Computed values

Compound	Symmetry	Case	Method	Remark	Result
BaCrP2O7	P-1, #2	Ga_Cr defect, 1 in 4	r2SCAN+rVV10	-	net spin moment of the cell 13 μB; largest spin moment on one atom 3.317 μB
normal spinel MgAl2O4	-	Hg_Al defect, 1 in 16	LDA	-	net spin moment of the cell 0.998 μB; largest spin moment on one atom 0.206 μB
HfTi2GeO8	Immm	P substituting for O (next to 1 Hf and 2 Ti), 1 in 32	r2SCAN+D3(BJ)-ATM	-	net spin moment of the cell 1 μB; largest spin moment on one atom 0.487 μB
Sn3GeS3Se5	Pm, #6	Ta_Sn defect (next to 2 S and 4 Se), 1 in 6	r2SCAN+rVV10	doubtful: the moment doesn't fit the electron count, so bands are partly filled on this k-mesh	net spin moment of the cell 0.502 μB; largest spin moment on one atom 0.141 μB
Ba2Mg2Sb2O	P63/mmc, #194	V_Mg× defect, 42-atom cell	PBEsol	doubtful: the moment doesn't fit the electron count, so bands are partly filled on this k-mesh	net spin moment of the cell 0.888 μB; largest spin moment on one atom 0.090 μB
h-BaTiO3	-	Ag_Ti defect (site 1 of 2), 1 in 6	r2SCAN+D3(BJ)-ATM	-	net spin moment of the cell 1 μB; largest spin moment on one atom 0.393 μB
CaGeO3	R-3	neutral Ca vacancy, 40-atom cell	PBEsol	-	net spin moment of the cell 2 μB; largest spin moment on one atom 0.191 μB
MgO	-	Pt_Mg defect, 1 in 27	r2SCAN+D3(BJ)-ATM	-	net spin moment of the cell 2 μB; largest spin moment on one atom 1.280 μB
tetragonal PbTiO3	-	Ge_O defect (1-fold site), 1 in 18	PBEsol	-	net spin moment of the cell 2 μB; largest spin moment on one atom 0.440 μB
In3Ga5TeSe7	P3m1, #156	Hg_Ga defect (site 3 of 5), 1 in 15	r2SCAN+rVV10	doubtful	net spin moment of the cell 0.000 μB; largest spin moment on one atom 0.000 μB
Ga2S2Te	I41md, #109	Ca_Ga defect, 25% Ca	TASK	-	net spin moment of the cell 1 μB; largest spin moment on one atom 0.259 μB
TiSi2-type RuAl2	-	Sr_Ru defect, 1 in 8	MN12-SX	doubtful	net spin moment of the cell 0.000 μB